Computed values

## K7NaSe4 in P-43m
PBEsol results
electron effective mass m*: 0.31 m₀

## Li3TaTe4 in P-43m
PBEsol results
electron effective mass m*: 1.23 m₀

## NaAg3HfS4 in P-43m
mBJ results
electron effective mass m*: 0.44 m₀

## KLiCdTe2 in P3m1
r2SCAN results
electron effective mass m*: 0.16 m₀

## ordered In0.75Ga0.25Te0.25Se0.25S0.5 in Pm
r2SCAN+D3(BJ) results
electron effective mass m*: 0.37 m₀

## Ca2CdBi2 in Cmc21
r2SCAN results
electron effective mass m*: 0.05 m₀

## ordered RbBr0.2I0.8 in I4/mmm
PBEsol+D3(BJ) results
electron effective mass m*: 0.33 m₀

## AuGaSeS in C2
TASK results
electron effective mass m*: 0.67 m₀

## Sr3Sn2O7 in Cmmm
PBEsol results
electron effective mass m*: 0.28 m₀

## PtTeBr2 in P21/m
r2SCAN+rVV10 results
electron effective mass m*: 0.43 m₀

## Rb2Pt in Fm-3m
PBEsol results
electron effective mass m*: 0.61 m₀

## ordered Cd0.25Zn0.5Hg0.25S0.25Te0.75 in Amm2
HISS results
electron effective mass m*: 0.15 m₀